First-principles data

compound; space group; case; theory; remark; result
rhombohedral intermetallic Mg4NiCu2; R-3m, no. 166; (0001) surface plane, 21.0 Å film; DFT (r2SCAN); -; specific surface energy 0.87 J/m^2
sodium lithium lead antimonide Na2Li2PbSb2; -; (10-11) slab, about 8 Å thick (on the ordered crystal's own axes), with In for the outermost Li; WC; -; E_vac − E_VBM 4.00 eV
tetragonal intermetallic TiPt2Cu; P4/mmm, no. 123; (110) surface plane, 11.4 Å film; hybrid DFT (HSE06); doubtful: it includes the strain energy of another functional's geometry; specific surface energy 1.53 J/m^2
orthorhombic Nb3HfV2GeSi2; Amm2, no. 38; -; SevenNet-l3i5 (machine-learned potential); -; "polycrystalline transverse sound velocity 2.746 km/s; elastic Debye temperature θ_D 363.2 K"